DFT results

crystal  functional  remark  result
C2/m SrBi2O4(100) on R3m GeTe(11-20)  r2SCAN+rVV10  -  work per unit area to separate the interface into two free surfaces 0.321 J m⁻²; shortest distance across the interface 3.57 Å; interface dipole potential step ΔV -0.329 eV
ZrNi3 (10-10) with an Os (10-10) overlayer  r2SCAN+rVV10  -  work per unit area to separate the interface into two free surfaces 6.23 J m⁻²; shortest distance across the interface 2.59 Å; Φ(film) − Φ(substrate) 0.407 eV
SrO (100) with an Ir4Si5 (001) overlayer  r2SCAN+rVV10  this method failed a lab check: work of separation  work per unit area to separate the interface into two free surfaces 1.75 J m⁻²
Fm-3m KF(100) on Pm-3m Sr3BiN(100)  r2SCAN+rVV10  -  work per unit area to separate the interface into two free surfaces 0.460 J m⁻²; shortest distance across the interface 2.52 Å; interface dipole potential step ΔV -1.47 eV
KErS2 (10-14) with a NaInSe2 (10-14) overlayer  r2SCAN+rVV10  -  work per unit area to separate the interface into two free surfaces 0.880 J m⁻²; shortest distance across the interface 2.71 Å; interface dipole potential step ΔV 0.899 eV
Li2S (110) with a NaF (100) overlayer  r2SCAN+rVV10  -  work per unit area to separate the interface into two free surfaces 0.302 J m⁻²; shortest distance across the interface 1.93 Å; interface dipole potential step ΔV -1.80 eV
SrMoO4 (001) with a NaMgF3 (010) overlayer  r2SCAN+rVV10  -  work per unit area to separate the interface into two free surfaces 1.18 J m⁻²; shortest distance across the interface 2.09 Å; interface dipole potential step ΔV 0.317 eV
InP (110) with a PbS (110) overlayer, lattice match 2  r2SCAN+rVV10  -  work per unit area to separate the interface into two free surfaces 1.04 J m⁻²; shortest distance across the interface 2.57 Å; interface dipole potential step ΔV -0.753 eV
SrF2 (111) with a SrMg (110) overlayer, lattice match 4  r2SCAN+rVV10  this method failed a lab check: work of separation  work per unit area to separate the interface into two free surfaces 0.416 J m⁻²
SrS (100) with an YSb (100) overlayer  r2SCAN+rVV10  this method failed a lab check: work of separation  work per unit area to separate the interface into two free surfaces 1.13 J m⁻²
BaF2 (111) with an In (101) overlayer  r2SCAN+rVV10  this method failed a lab check: work of separation  work per unit area to separate the interface into two free surfaces 0.324 J m⁻²
P63mc CdSe(10-10) on I4/mmm BaO2(110)  r2SCAN+rVV10  -  work per unit area to separate the interface into two free surfaces 0.483 J m⁻²; shortest distance across the interface 2.26 Å; interface dipole potential step ΔV 1.86 eV
HfB2 (11-20) with a Zr (10-11) overlayer, lattice match 2  r2SCAN+rVV10  -  work per unit area to separate the interface into two free surfaces 5.37 J m⁻²; shortest distance across the interface 2.52 Å; Φ(film) − Φ(substrate) -0.618 eV
Cu3NbSe4 (110) with a ZnSe (110) overlayer  r2SCAN+rVV10  -  work per unit area to separate the interface into two free surfaces 0.670 J m⁻²; shortest distance across the interface 2.32 Å; interface dipole potential step ΔV 0.179 eV
Fd-3m PrMg2(111) on Pm-3m LaPb3(111)  r2SCAN+rVV10  -  work per unit area to separate the interface into two free surfaces 1.67 J m⁻²; shortest distance across the interface 3.19 Å; Φ(film) − Φ(substrate) -0.452 eV
CaS (100) with a HfIr3 (100) overlayer  r2SCAN+rVV10  this method failed a lab check: work of separation  work per unit area to separate the interface into two free surfaces 1.98 J m⁻²